Simulation summary

At the r2SCAN level, Cs3AgTe (cesium silver telluride) (No. 176) (-1% uniaxial strain along [0001]) shows a lattice constant a of 10.07 Å, a lattice constant c of 5.562 Å, a density of 4.307 g/cm³, a mean distance to the nearest neighbour of 3.440 Å, a shortest distance from Cs to its first shell of neighbours of 3.507 Å and a longest distance from Cs to its first shell of neighbours of 3.939 Å.